Calculated properties

formula  space group  functional  remark  result
orthorhombic AlGaBAs3  Imm2  MACE-MPA-0 (machine-learned potential)  without LO-TO splitting  highest zone-center phonon 418 cm⁻¹
cubic HfSi  Fm-3m  DFT (PBEsol)  -  density of states within about 0.2 eV of the Fermi level 0.275 states/eV per atom; mean Fermi velocity 4.466 10⁵ m/s; shear modulus (Hill average) 46.59 GPa; Young's modulus (Hill average) 124.6 GPa; elastic constant C11 306.2 GPa; elastic constant C12 38.62 GPa
orthorhombic ordered Ba0.5Sr0.5Ag2GeSi  Amm2  r2SCAN meta-GGA  without LO-TO splitting  highest zone-center phonon 314 cm⁻¹
NbZrTa2Si2  I4mm  DFT (PBEsol)  -  elastic constant C33 372.7 GPa; elastic constant C44 77.89 GPa; Poisson's ratio (Hill average) 0.313